Computed values

Ge2BiIn3Te8 [Pm] | r2SCAN+rVV10 | average of the 6 shortest interatomic distances from the In site 3.011 Å
NiWAs2 [P6_3/mmc] | DFT-HSE06 (remark: without LO-TO splitting) | ω_max(Γ) 279 1/cm